Calculated properties

Compound & Symmetry & System & Functional & Result \\
\hline
Cu & Fm-3m & Zn-N pair (Zn on Cu's site and interstitial N), 108-site cell, d$_{pair}$ = 4.02 Å, 1 host neighbor in common, CN(N–Cu) = 6 & r2SCAN & change in total relaxation volume on association of the two defects -0.2 Å³; maximum host-atom displacement 0.13 Å; net Bader charge of zinc 0.28 e; shortest Zn-Cu interatomic distance 2.48 Å; off-center displacement of Zn 0.03 Å; net Bader charge of nitrogen -1.21 e \\
CuAl$_2$ & I4/mcm & Ti-C pair (Ti on Al's site and interstitial C), θ phase structure, 96-site supercell, 4.03 Å apart, sharing no host neighbours, C beside 4 Al & r2SCAN & change in total relaxation volume on association of the two defects 0.6 Å³; maximum host-atom displacement 0.20 Å; net Bader charge of titanium 1.11 e; shortest Ti-Cu interatomic distance 2.59 Å; off-center displacement of Ti 0.15 Å; net Bader charge of carbon -2.63 e \\
Al & Fm-3m & N-S pair (interstitial N and S off-centre on a vacant Al site), 108-site supercell, 3.15 Å apart, sharing no host neighbours, N beside 4 Al, S beside 3 Al & r2SCAN & change in total relaxation volume on association of the two defects 0.4 Å³; maximum host-atom displacement 0.23 Å; net Bader charge of nitrogen -2.45 e; shortest N-Al interatomic distance 1.85 Å; net Bader charge of sulfur -1.78 e; shortest S-Al interatomic distance 2.33 Å \\
Ir & Fm-3m & Al-O pair (Al on Ir's site and O off-centre on a vacant Ir site), supercell of 108 sites, pair distance 1.79 Å, ideal sites 2.72 Å apart, no shared host neighbours, O with 2 neighbouring Ir & r2SCAN & change in total relaxation volume on association of the two defects 0.2 Å³; maximum host-atom displacement 0.14 Å; net Bader charge of aluminum 2.30 e; shortest Al-Ir interatomic distance 2.60 Å; off-center displacement of Al 0.15 Å; net Bader charge of oxygen -1.09 e \\